Calculated properties

rhombohedral Sn2GeSi [R3m], (11-20) surface plane, slab thickness 8.7 Å, H-passivated / PBE / distance between the slab's top and bottom atomic planes, not counting H: 6.510 Å / shortest distance between non-H atoms: 2.607 Å
tetragonal MgSn2PbO4 [I4mm] / SevenNet-l3i5+D3(BJ) (machine-learned potential) / formation energy: -1.53 eV atom⁻¹
trigonal ZrTe2 [P-3m1] / PBE+D3(BJ) / atomic volume: 28.1 Å^3/atom
tetragonal Ru2ZnSi [P4/mmm], Fe_Ru, 12.5% Fe substitution / PBEsol / lattice constant a: 2.907 Å / unit-cell parameter c: 5.984 Å / relative variation of the volume per atom: -0.604 %
eta2-AlCu [C2/m] / r2SCAN / D(E) averaged from about 0.2 eV below to about 0.2 eV above EF: 0.196 states/eV per atom
SnSi5 [Imm2], (010) surface, 11.9 Å film, hydrogen-capped / PBEsol / theoretical smallest direct gap: 0.521 eV
heazlewoodite (Ni3S2), (0001) surface plane, slab thickness = 4.7 Å / PET-MAD-S 1.6 (machine-learned potential) / E_surf: 1.38 J m⁻²
MgO, (0001) film, thickness: approx. 11 Å / LDA / ionization energy: 5.69 eV
cubic NiSi2 [Fm-3m] / r2SCAN (remark: doubtful: it includes the strain energy of another functional's geometry) / formation energy: -0.34 eV atom⁻¹ [measured: formation enthalpy = -87 kJ/mol]
VSeO4 [P21/c] / AM05+U / maximum local spin moment: 1.047 Bohr magnetons
rock-salt CaO [Fm-3m], (001) surface, 11.9 Å film / HSE06@PBE / electron affinity: 0.99 eV [measured: CaO (Fm-3m): electron affinity = 1 eV]
W2Mo [Fmmm] / PBEsol / lattice constant a: 3.145 Å / lattice parameter b: 4.453 Å / unit-cell parameter c: 13.36 Å / crystallographic density Dx: 16.46 g cm⁻³ / mean distance to the closest neighbouring atom: 2.722 Å / shortest nearest-neighbor distance: 2.722 Å
monoclinic ZnPS3 [C2/m], sheet, thickness of 2 layers / LDA / electron effective mass m*: 0.23 m_0
Hf2GeSiO8 [I-4], Bi substituting for Hf (site 2 of 2), 1 in 4 / r2SCAN (remark: doubtful: the moment doesn't fit the electron count, so bands are partly filled on this k-mesh) / net spin magnetic moment per cell: 0.751 Bohr magnetons / maximum local spin moment: 0.131 Bohr magnetons
cubic GaP, V_P^{×}, 32-site supercell / PBE+D3(BJ) (remark: doubtful) / net spin magnetic moment per cell: 0.313 Bohr magnetons / maximum local spin moment: 0.038 Bohr magnetons
trigonal GaAl2As3 [P3m1], (11-20) surface plane, slab thickness = 8.0 Å / r2SCAN+D4 / electron affinity: 4.14 eV